BiSbSe2Te (space group R-3m), sheet, 2 layers / PBE+D3(BJ) / IP 5.20 eV
SnSi2 (space group P3m1), (11-20) surface, 4.1 Å film, hydrogen-capped / r²SCAN+D3(BJ) / IP 5.17 eV
B1 KH, (110)-oriented surface, 11.9 Å thin film / HSE06 hybrid DFT / IP 4.11 eV
schiavinatoite (BNbO4), (110)-oriented surface, 6.6 Å thin film / DFT (PBEsol) / IP 7.88 eV
Ti2S3Se (space group Cm), sheet, 1 layer / DFT-LDA / IP 6.25 eV
SiSe2 (space group I-42d), (110)-oriented surface, 10.6 Å thin film / r2SCAN meta-GGA / IP 6.46 eV
Sb4S3Te3 (space group Cm), isolated sheet, 2 monolayers / PBE+D3 (remark: doubtful) / IP 5.77 eV
MoSSe (space group Cm), isolated sheet, 2 monolayers / rev-vdW-DF2 (remark: doubtful) / IP 5.51 eV
In2TeSe (space group Cm), isolated sheet, layer number N = 1 / r²SCAN+rVV10 (remark: doubtful) / IP 5.96 eV
In3P2As (space group P3m1), (11-20) surface, 6.4 Å film / PBE+D3(BJ) / IP 5.00 eV
Ga2AlP2As (space group P3m1), (11-20) surface, 4.0 Å film / DFT (PBE) / IP 5.59 eV
diamond-cubic Ge (space group Fd-3m), (110)-oriented surface, 16.1 Å layer with hydrogen surface passivation / DFT (PBEsol) / IP 4.25 eV
ZnSiN2 (space group R-3m), (11-20)-oriented surface, 5.6 Å thin film / RPBE / IP 4.94 eV
Ge2SSe, neutral Se vacancy in a sheet, 32-atom cell / r2SCAN meta-GGA (remark: doubtful) / IP 4.59 eV
BaAu2PbO4 (space group C2/m), (010) surface, 7.6 Å film / PW91 / IP 4.58 eV
AlSb, film, in (110) orientation,, thickness ≈ 9 Å, P substituted for the outermost Sb / RPBE / IP 4.92 eV
CdS (space group P63mc), (10-10)-oriented surface, 7.3 Å thin film / DFT (PBE) / IP 5.84 eV; vs expt.: CdS (phase not stated): ionisation energy 7.26 eV (photothreshold)
tetragonal ZrO2, (100)-oriented surface, 7.2 Å thin film / DFT (PBE) / IP 5.85 eV
HfTiO4 (space group P21212), (010)-oriented surface, 7.6 Å thin film / DFT (PBEsol) / IP 6.51 eV
monoclinic InSe (space group C2/m), sheet, 1 layer / PBE+D3 / IP 5.44 eV
γ-Y2Si2O7, (010)-oriented surface, 5.4 Å thin film / HSE06@PBE / IP 7.59 eV
Sb2OTe2 (space group C2/m), isolated sheet, layer number N = 1 / PBE+D3(BJ) / IP 4.54 eV
InGaPAs (space group R3m), (11-20)-oriented surface, 8.3 Å thin film / DFT-LDA / IP 5.31 eV
2H-AlP, (10-10)-oriented surface, 6.7 Å thin film / HSE06 hybrid DFT / IP 6.24 eV
TaVO5 (space group P21/m), (010)-oriented surface, 5.6 Å thin film / HSEsol / IP 8.01 eV
CdSnCl4 (space group C2/m), isolated sheet, 2 monolayers / HSE06@PBE / IP 7.35 eV
Pb3Sn2S5 (space group C2/m), (010)-oriented surface, 11.7 Å thin film / DFT-LDA / IP 4.49 eV
ZnGeN2 (space group R3m), (11-20) surface, 6.4 Å film / DFT (PBEsol) / IP 5.65 eV
tetragonal scheelite BiVO4 (space group I41/a), (001) surface, 5.8 Å film / DFT (PBEsol) / IP 7.27 eV
wurtzite AlAs (space group P63mc), (10-10)-oriented surface, 3.5 Å thin film / r²SCAN+D3(BJ) / IP 5.87 eV; vs expt.: AlAs (F-43m): ionisation energy 6 eV
VCl3 (space group R-3), isolated sheet, layer number N = 1 / r²SCAN+rVV10 / IP 6.56 eV
H2MnO2, isolated sheet / r²SCAN+rVV10 / IP 2.03 eV